{"formula": "non-crystalline In-Ga oxide of metal composition In:Ga = 1:5", "case": "Ga atom (neighbours O at 1.84, 1.87, 1.87, 1.87 and 2.25 Å; nearest metal Ga at 2.90 Å; 5.66 Å from the defect) at an O vacancy holding one H (charge 0; as H on metal; the missing O was bonded to 4 Ga; nearest metals Ga at 1.9 Å, Ga at 2.1 Å, Ga at 2.5 Å, Ga at 2.5 Å and Ga at 2.6 Å)", "xc": "LAK on r²SCAN geometries", "remark": "not checked against measurements; a learned potential made the glass; it may ionize in a larger cell; the isotropic part lacks core polarization; this form is never the stable one in HSE06", "⁶⁹Ga isotropic HFC constant [MHz]": 118, "principal value of A(⁶⁹Ga) with the smallest magnitude [MHz]": 114, "⁶⁹Ga hyperfine coupling Ayy (intermediate-magnitude principal value) [MHz]": 114, "principal ⁶⁹Ga hyperfine coupling constant of largest magnitude [MHz]": 125}
{"formula": "low-density amorphous InGaZnO₄ (5.53 g/cm³)", "case": "Ga atom (neighbours O at 1.83, 1.84 and 1.86 Å; H at 1.66 Å; nearest metal In at 3.02 Å; 1.66 Å from the defect) at an O vacancy holding one H (charge 0; as H on metal; the missing O was bonded to 2 In, 1 Ga and 1 Zn; nearest metals Ga at 1.8 Å, In at 2.0 Å, In at 2.5 Å, Zn at 2.6 Å and In at 3.2 Å)", "xc": "HSE06 on r²SCAN geometries", "remark": "not checked against measurements; a learned potential made the glass; this method's Ga and In couplings were 30 to 70% too small in two measured radicals; the isotropic part lacks core polarization; this form is never the stable one in HSE06", "⁶⁹Ga isotropic HFC constant [MHz]": 203, "principal value of A(⁶⁹Ga) with the smallest magnitude [MHz]": 189, "⁶⁹Ga hyperfine coupling Ayy (intermediate-magnitude principal value) [MHz]": 189, "principal ⁶⁹Ga hyperfine coupling constant of largest magnitude [MHz]": 231}
{"formula": "non-crystalline Ga-Zn oxide of metal composition Ga:Zn = 1:1", "case": "Ga atom (neighbours O at 1.83, 1.83, 1.86 and 1.86 Å; nearest metal Ga at 3.05 Å; 4.16 Å from the defect) at an O vacancy with one H 3.2 Å away (charge 0; as H on metal; the missing O was bonded to 2 Ga and 1 Zn; the metals nearest to the vacant site are Ga at 1.6 Å, Zn at 1.7 Å, Zn at 2.6 Å, Ga at 3.1 Å and Ga at 3.2 Å)", "xc": "HSE06 on r²SCAN geometries", "remark": "not checked against measurements; a learned potential made the glass; this method's Ga and In couplings were 30 to 70% too small in two measured radicals; the isotropic part lacks core polarization; this form is never the stable one in HSE06", "⁶⁹Ga isotropic HFC constant [MHz]": 30.2, "principal value of A(⁶⁹Ga) with the smallest magnitude [MHz]": 28.3, "⁶⁹Ga hyperfine coupling Ayy (intermediate-magnitude principal value) [MHz]": 28.7, "principal ⁶⁹Ga hyperfine coupling constant of largest magnitude [MHz]": 33.7}
{"formula": "amorphous Ga-Zn oxide (Ga:Zn = 1:2)", "case": "Ga atom (neighbours O at 1.77, 1.78 and 1.80 Å; nearest metal Zn at 3.19 Å; 2.34 Å from the defect) at an O vacancy (charge +1; the missing O was bonded to 3 Ga and 1 Zn; nearest metals Ga at 1.7 Å, Ga at 1.9 Å, Ga at 2.3 Å, Zn at 2.4 Å and Ga at 3.1 Å)", "xc": "r2SCAN meta-GGA", "remark": "not checked against measurements; a learned potential made the glass; this method's Ga and In couplings were 30 to 70% too small in two measured radicals; the isotropic part lacks core polarization; this form is never the stable one in HSE06", "⁶⁹Ga isotropic HFC constant [MHz]": -15.0, "principal value of A(⁶⁹Ga) with the smallest magnitude [MHz]": -10.4, "⁶⁹Ga hyperfine coupling Ayy (intermediate-magnitude principal value) [MHz]": -16.8, "principal ⁶⁹Ga hyperfine coupling constant of largest magnitude [MHz]": -17.7}